Simulation summary

Q: What does ωB97X-D3(BJ) give for gaseous RuBr2(CO)4 (name: dibromotetracarbonylruthenium)?
A: The smallest C–Ru–C bond angle is 94 deg and the maximum C–Ru–C valence angle is 167 deg.